r²SCAN+rVV10 run on Br6 Ca1 Cs2 Pu1 (space group Fm-3m) finished: mean electron effective mass = 0.38 electron masses
r²SCAN+rVV10 run on C12H6F6N2O (space group C2/c) finished: hole mass (along c) = 3.0 m_e, hole mass (along b) = 17 m_e, hole mass (normal to the bc plane) = 21 m_e